Within r2SCAN, Sc₂Ni₃RhSi₄ in P4̄m2 is found to have a mean Bader effective charge Q_B of Sc of 1.64 e, a mean Bader effective charge Q_B of Ni of -0.98 e, a mean Bader effective charge Q_B of Rh of -1.33 e and a mean Bader effective charge Q_B of Si of 0.25 e.
Within r2SCAN, Pd₈SnBi₂ in Immm is found to have a mean Bader effective charge Q_B of Pd of -0.25 e, a mean Bader effective charge Q_B of Sn of 0.84 e and a mean Bader effective charge Q_B of Bi of 0.58 e.
Within r2SCAN, IrPdZnGa in P4mm is found to have a mean Bader effective charge Q_B of Ir of -0.86 e, a mean Bader effective charge Q_B of Pd of -0.48 e, a mean Bader effective charge Q_B of Zn of 0.56 e and a mean Bader effective charge Q_B of Ga of 0.78 e.
La2Mg3Ni2Zn in Cm was studied in r2SCAN, where its mean Bader effective charge Q_B of La equals 1.08 e, its mean Bader effective charge Q_B of Mg equals 1.13 e, its mean Bader effective charge Q_B of Ni equals -2.22 e and its mean Bader effective charge Q_B of Zn equals -0.87 e.
CuScSnS₃ in Pnma was studied in r2SCAN, where its mean Bader effective charge Q_B of Cu equals 0.52 e, its mean Bader effective charge Q_B of Sc equals 1.83 e, its mean Bader effective charge Q_B of Sn equals 1.09 e and its mean Bader effective charge Q_B of S equals -1.15 e.
BaCa2MoN4 in Pbca was studied in r2SCAN, where its mean Bader effective charge Q_B of Ba equals 1.43 e, its mean Bader effective charge Q_B of Ca equals 1.50 e, its mean Bader effective charge Q_B of Mo equals 2.05 e and its mean Bader effective charge Q_B of N equals -1.62 e.
Cs3AuSe in P21/m was studied in r²SCAN+rVV10, where its mean Bader effective charge Q_B of Cs equals 0.73 e, its mean Bader effective charge Q_B of Au equals -0.74 e and its mean Bader effective charge Q_B of Se equals -1.45 e.
Within r²SCAN+rVV10, Mg₃SnSe₄ in I4̄2m is found to have a mean Bader effective charge Q_B of Mg of 1.65 e, a mean Bader effective charge Q_B of Sn of 0.91 e and a mean Bader effective charge Q_B of Se of -1.46 e.
Within r2SCAN, SrCa4Zn in P4/mmm is found to have a mean Bader effective charge Q_B of Sr of 0.78 e, a mean Bader effective charge Q_B of Ca of 0.31 e and a mean Bader effective charge Q_B of Zn of -2.01 e.
Within r²SCAN+rVV10, C₁₆H₁₃NO₃ in P2₁ is found to have a mean Bader effective charge Q_B of C of 0.22 e, a mean Bader effective charge Q_B of H of 0.11 e, a mean Bader effective charge Q_B of O of -1.18 e and a mean Bader effective charge Q_B of N of -1.31 e.
Within r2SCAN, MgGa₄ in I4/mmm is found to have a mean Bader effective charge Q_B of Mg of 1.44 e and a mean Bader effective charge Q_B of Ga of -0.36 e.
Within r2SCAN, BaPd₄SbAs₂ in P4/mmm is found to have a mean Bader effective charge Q_B of Ba of 1.30 e, a mean Bader effective charge Q_B of Pd of -0.27 e, a mean Bader effective charge Q_B of Sb of 0.51 e and a mean Bader effective charge Q_B of As of -0.37 e.